First-principles data

cubic SnCdLi2 (space group F-43m) by r2SCAN+SOC (remark: The undoped crystal's own electrons and holes change the coefficient by 10 μV/K or more up to 10²⁰ per cm³ at 300 K, up to 10²⁰ at 600 K and up to 10²⁰ at 900 K, and the second set's often at heavier doping and lower temperature too. Those values hang on the overlap, and on giving electrons and holes the same relaxation time. r2SCAN can close a real gap. HSE06 gives these bands no gap) => undoped electrical conductivity over relaxation time at room temperature 17 ×10¹⁸ per Ω m s, undoped electrical conductivity over relaxation time at 600 K 24 ×10¹⁸ per Ω m s, undoped electrical conductivity over relaxation time at 900 K 34 ×10¹⁸ per Ω m s
anti-Ruddlesden–Popper Bi2Ca4O by HSE06+SOC => intrinsic a-axis conductivity per unit relaxation time (σa/τ) at T = 600 K 0.00078 ×10¹⁸ per Ω m s, intrinsic a-axis conductivity per unit relaxation time (σa/τ) at T = 900 K 0.024 ×10¹⁸ per Ω m s, c-axis electrical conductivity per relaxation time σ/τ of the undoped material at 600 K 0.00033 ×10¹⁸ per Ω m s, c-axis electrical conductivity per relaxation time σ/τ of the undoped material at 900 K 0.011 ×10¹⁸ per Ω m s
Ba3SiO (space group Pnma) by r2SCAN+SOC (remark: The undoped crystal's own electrons and holes change the coefficient by 10 μV/K or more up to 10¹⁹ per cm³ at 600 K and up to 10²⁰ at 900 K, and the second set's often at heavier doping and lower temperature too. Those values, of which some even have their sign reversed, hang on the gap, and on giving electrons and holes the same relaxation time. r2SCAN usually makes a gap too narrow. HSE06 gives these bands a gap of 0.60 eV) => intrinsic a-axis conductivity per unit relaxation time (σa/τ) at room temperature 0.00048 ×10¹⁸ per Ω m s, intrinsic a-axis conductivity per unit relaxation time (σa/τ) at T = 600 K 0.092 ×10¹⁸ per Ω m s, intrinsic a-axis conductivity per unit relaxation time (σa/τ) at T = 900 K 0.74 ×10¹⁸ per Ω m s, intrinsic σ/τ along b at room temperature 0.00090 ×10¹⁸ per Ω m s, intrinsic σ/τ along b at 600 K 0.14 ×10¹⁸ per Ω m s, intrinsic σ/τ along b at 900 K 0.90 ×10¹⁸ per Ω m s
cubic cesium potassium antimonide by r2SCAN+SOC => undoped electrical conductivity over relaxation time at 900 K 0.0010 ×10¹⁸ per Ω m s
chalcopyrite cadmium tin arsenide (space group I-42d) by r2SCAN+SOC (remark: The undoped crystal's own electrons and holes change the coefficient by 10 μV/K or more up to 10¹⁹ per cm³ at 300 K, up to 10¹⁹ at 600 K and up to 10²⁰ at 900 K, and the second set's often at heavier doping and lower temperature too. Those values, of which some even have their sign reversed, hang on the gap, and on giving electrons and holes the same relaxation time. r2SCAN usually makes a gap too narrow. HSE06 gives these bands a gap of 0.25 eV) => intrinsic a-axis conductivity per unit relaxation time (σa/τ) at room temperature 0.28 ×10¹⁸ per Ω m s, intrinsic a-axis conductivity per unit relaxation time (σa/τ) at T = 600 K 0.94 ×10¹⁸ per Ω m s, intrinsic a-axis conductivity per unit relaxation time (σa/τ) at T = 900 K 1.9 ×10¹⁸ per Ω m s, c-axis electrical conductivity per relaxation time σ/τ of the undoped material at room temperature 0.45 ×10¹⁸ per Ω m s, c-axis electrical conductivity per relaxation time σ/τ of the undoped material at 600 K 1.2 ×10¹⁸ per Ω m s, c-axis electrical conductivity per relaxation time σ/τ of the undoped material at 900 K 2.3 ×10¹⁸ per Ω m s
triclinic TeSe (space group P1) by r2SCAN+SOC (remark: The undoped crystal's own electrons and holes change the coefficient by 10 μV/K or more up to 10¹⁸ per cm³ at 600 K and up to 10¹⁹ at 900 K, and the second set's often at heavier doping and lower temperature too. Those values hang on the gap, and on giving electrons and holes the same relaxation time. r2SCAN usually makes a gap too narrow. HSE06 gives these bands a gap of 0.86 eV) => undoped electrical conductivity over relaxation time at room temperature 4.9e-05 ×10¹⁸ per Ω m s, undoped electrical conductivity over relaxation time at 600 K 0.030 ×10¹⁸ per Ω m s, undoped electrical conductivity over relaxation time at 900 K 0.37 ×10¹⁸ per Ω m s
orthorhombic ZnGeAsP (space group I212121) by HSE06+SOC => intrinsic a-axis conductivity per unit relaxation time (σa/τ) at T = 900 K 0.00054 ×10¹⁸ per Ω m s, intrinsic σ/τ along b at 900 K 0.00053 ×10¹⁸ per Ω m s, c-axis electrical conductivity per relaxation time σ/τ of the undoped material at 900 K 0.00056 ×10¹⁸ per Ω m s
HfPtGe (space group Pnma) by HSE06+SOC => intrinsic a-axis conductivity per unit relaxation time (σa/τ) at room temperature 15 ×10¹⁸ per Ω m s, intrinsic a-axis conductivity per unit relaxation time (σa/τ) at T = 600 K 16 ×10¹⁸ per Ω m s, intrinsic a-axis conductivity per unit relaxation time (σa/τ) at T = 900 K 19 ×10¹⁸ per Ω m s, intrinsic σ/τ along b at room temperature 25 ×10¹⁸ per Ω m s, intrinsic σ/τ along b at 600 K 30 ×10¹⁸ per Ω m s, intrinsic σ/τ along b at 900 K 37 ×10¹⁸ per Ω m s